Simulation summary

tetragonal Cd2GeSe4 (I-4, no. 82) | hybrid DFT (HSE06) | computed band gap: 1.91 eV
RaZn2P2 (I4/mmm) | hybrid DFT (HSE06) | computed band gap: 0.68 eV
cubic RhNiY2 (Fm-3m, no. 225) | DFT (r2SCAN) | computed band gap: 0.00 eV
Ca2BiGaO6 (P21/c) | DFT (r2SCAN) | computed band gap: 1.91 eV
orthorhombic SnCo2 (Pnma, no. 62) | DFT (r2SCAN) | computed band gap: 0.00 eV
trigonal SnScLiF6 (P312, no. 149) | DFT (r2SCAN) | computed band gap: 4.74 eV
hexagonal YbEuSi4N7 (P63mc, no. 186) | hybrid DFT (HSE06) | computed band gap: 2.32 eV
tetragonal AuPdCo (P4/nmm, no. 129) | DFT (r2SCAN) | computed band gap: 0.00 eV
tetragonal BeAg2SiTe4 (I-4, no. 82) | hybrid DFT (HSE06) | computed band gap: 1.70 eV
AgCoTe2 (R-3m) | hybrid DFT (HSE06) | computed band gap: 0.00 eV
TlCuFeSe2 (I-4m2) | hybrid DFT (HSE06) | computed band gap: 1.33 eV
CoRhSi (P4/nmm) | hybrid DFT (HSE06) | computed band gap: 0.00 eV
orthorhombic Am3FeO6 (Cmc21, no. 36) | r²SCAN+U | computed band gap: 0.19 eV
Tl(SO4)(OH) (P1) | hybrid DFT (HSE06) | computed band gap: 3.14 eV
tetragonal Au2K4Rb2O (I4/mmm, no. 139) | hybrid DFT (HSE06) | computed band gap: 0.00 eV
triclinic C18H14N4O2 (P-1, no. 2) | hybrid DFT (HSE06) | computed band gap: 3.35 eV
hexagonal Al4Ni2Sc3 (P-6, no. 174) | DFT (r2SCAN) | computed band gap: 0.00 eV
monoclinic V3MgI8 (C2/m, no. 12) | hybrid DFT (HSE06) | computed band gap: 3.70 eV
triclinic V13BaO18 (P1, no. 1) | r²SCAN+U | computed band gap: 0.47 eV
C26H36N4O8Zn (P-1) | hybrid DFT (HSE06) | computed band gap: 4.31 eV
orthorhombic Sc3LiS4 (Cmmm, no. 65) | hybrid DFT (HSE06) | computed band gap: 0.00 eV
C36 Co2Ti | DFT (r2SCAN) | computed band gap: 0.00 eV
monoclinic ThPo2Cl2 (C2/m, no. 12) | hybrid DFT (HSE06) | computed band gap: 0.00 eV
orthorhombic AlAg2Ca6 (Immm, no. 71) | DFT (r2SCAN) | computed band gap: 0.00 eV
TaAu3Po4 (P-43m) | hybrid DFT (HSE06) | computed band gap: 1.00 eV
hexagonal Pd6LaSi4 (P-6m2, no. 187) | DFT (r2SCAN) | computed band gap: 0.00 eV
spinel Rh4FeCuS8 (F-43m, no. 216) | hybrid DFT (HSE06) | computed band gap: 1.28 eV
Rb3La2InO6 (C2/m) | hybrid DFT (HSE06) | computed band gap: 4.21 eV
triclinic C14H6Ag2N2O10U (P-1, no. 2) | hybrid DFT (HSE06) | computed band gap: 3.49 eV
FeSn(BO3)2 (P-1) | hybrid DFT (HSE06) | computed band gap: 3.02 eV
tetragonal NbNaRb2OF5 (I4mm, no. 107) | hybrid DFT (HSE06) | computed band gap: 3.25 eV
NH4Sn(SO4)F (P21/c) | hybrid DFT (HSE06) | computed band gap: 5.30 eV